First-principles data

With r²SCAN, we obtain for Fe4Zn5 [I4/mmm] a volume of 12.8 Å³/atom.
With the Bethe-Salpeter equation (on r²SCAN's bands, from G0W0's gap), we obtain for 6H-BaO3Ti a calculated photon energy of the first bright exciton (counted from G0W0's gap) of 3.54 eV.
Calculations on Ge4ScTi [#38] with linear response in r²SCAN yield an electron-phonon coupling λ of 0.32.
With r²SCAN, we obtain for MgO4Te [#13] a lattice thermal conductivity in its best direction at 300 K by the Boltzmann equation in r2SCAN of 16.94 W/(m K) and a rise in the lattice thermal conductivity in r2SCAN at 300 K with one isotope of each element of 2.32 %.
With r²SCAN+rVV10, we obtain for CuInLu [#189] a net moment of 0.00 μB/atom.
With r²SCAN, we obtain for Ge3Hf5(111) [#140] a surface energy of 1.88 J/m2.
Calculations on LaO4Sb [#14] with r²SCAN yield a volume of 13.8 Å³/atom.
Calculations on Ga2SSi [#122] with Boltzmann equation in r²SCAN yield a share of the lattice thermal conductivity that is tunnelling between modes at 300 K by the Boltzmann equation in r2SCAN of 1.38 %, a ratio of the best direction's lattice thermal conductivity to the worst's at 300 K by the Boltzmann equation in r2SCAN of 1.05, a lattice thermal conductivity in its worst direction at 300 K by the Boltzmann equation in r2SCAN of 12.91 W/(m K), a mean width of the phonons, as a share of their frequency, at 300 K by the Boltzmann equation in r2SCAN of 1.45 % and a mean lattice thermal conductivity in r2SCAN at 300 K of 13.11 W/(m K).